{"formula": "hexagonal hafnium diboride", "xc": "DFT-PBEsol", "density of states within about 0.4 eV of the Fermi level [states/eV per atom]": 0.098}
{"formula": "Zr2CO", "sg": "R-3m", "case": "(10-10) facet, t_film = 5.7 Å", "xc": "DFT-PBE", "surface energy [J/m²]": 2.49}
{"formula": "Ga3PAs2", "sg": "Imm2", "case": "(010) facet, t_film = 11.8 Å", "xc": "RPBE+D3", "ionization energy [eV]": 4.93}
{"formula": "Ga2TeSe", "sg": "P-3m1", "xc": "rev-vdW-DF2", "remark": "doubtful: it includes the strain energy of another functional's geometry", "formation energy [eV per atom]": -0.42}